formula  symmetry  functional  result
Ca2FePdO6  P21/c  r2SCAN+U  first-neighbor distance r(Fe–O) 1.91 Å; first-neighbor distance r(Pd–O) 1.99 Å; first-neighbor distance r(Ca–O) 2.31 Å
Cu3Pt3S8  No. 166  r2SCAN  first-neighbor distance r(Cu–S) 2.21 Å; first-neighbor distance r(Pt–S) 2.39 Å
Hf2Co17  No. 166  r2SCAN  shortest Co–Co distance 2.30 Å; first-neighbor distance r(Hf–Co) 2.83 Å
Ba2GeSi  No. 11  r2SCAN  first-neighbor distance r(Ge–Si) 2.57 Å; first-neighbor distance r(Ba–Si) 3.42 Å
MoFe3Pt12  P4/mmm  r2SCAN  first-neighbor distance r(Fe–Pt) 2.70 Å; first-neighbor distance r(Mo–Pt) 2.75 Å; shortest Pt–Pt distance 2.75 Å
Sr2Ir3ZnGe4  No. 115  r2SCAN  first-neighbor distance r(Ir–Ge) 2.50 Å; first-neighbor distance r(Zn–Ge) 2.56 Å; first-neighbor distance r(Sr–Ge) 3.29 Å
Sr2HgNpS5  No. 36  r2SCAN+rVV10  first-neighbor distance r(Hg–S) 2.42 Å; first-neighbor distance r(Np–S) 2.64 Å; first-neighbor distance r(Sr–S) 3.00 Å
Ba2PdUS5  No. 36  r2SCAN+rVV10  first-neighbor distance r(Pd–S) 2.33 Å; first-neighbor distance r(U–S) 2.60 Å; first-neighbor distance r(Ba–S) 3.06 Å